First-principles data

*CHC(O)CHC(O)O + *O → *CC(O)CHC(O)O + *OH on Rh(100) / optB88-vdW//rev-vdW-DF2 (remark: not checked against measurements) / ΔE<sub>rxn</sub> (species adsorbed separately): -0.02 eV